DFT results

MoCl5 adsorbed on (110)-oriented Mo with a (2×1) superstructure of O in threefold hollows (one O per two surface Mo atoms) (in-plane cell area 1.12 nm², pressure of the gas 10 Pa) was studied in transition-state theory on r2SCAN+rVV10 (remark: not checked against measurements; includes a rearrangement of the surface; the adsorbed molecule has a nearly broken bond), where its log10(θ) at adsorption-desorption equilibrium for the intact molecule, 250 °C, reactions ignored equals 0.0.